## MgSiB4 [Pmmm]
MACE-MPA-0 (machine-learned potential) results
total-energy difference E − E(ordered P6/mmm): 16.59 meV atom⁻¹

## YSiGe [P-6m2], P-6m2 site ordering, fraction of unlike pairs = 100%
hybrid DFT (HSE06) results
remark: doubtful: it includes the strain energy of another functional's geometry
total-energy difference E − E(ordered P6/mmm): 5.886 meV atom⁻¹

## TaNbB4 [Pmmm]
HSEsol+SOC results
remark: doubtful: it includes the strain energy of another functional's geometry
total-energy difference E − E(ordered P6/mmm): -0.053 meV atom⁻¹